tetragonal TiAl2 (I4/mmm, no. 139) | r²SCAN+SOC | density of states within about 0.2 eV of the Fermi level: 0.472 states/eV per atom | mean Fermi velocity: 4.831 10⁵ m/s
tetragonal MgZnO2 (P4/mmm, no. 123), -1.2% biaxial strain in the (001) plane | DFT (PBEsol) | lattice constant a: 2.966 Å | lattice constant c: 4.283 Å | density: 5.363 g/cm³ | mean distance to the nearest neighbour: 2.097 Å | shortest distance from Mg to its first shell of neighbours: 2.097 Å | longest distance from Mg to its first shell of neighbours: 2.141 Å